Computed values

We ran PET-MAD-S 1.6+D3(BJ) (machine-learned potential) on Al2Ba2CaP4 (space group #12) and found that its heat of formation is -1.2 eV per atom.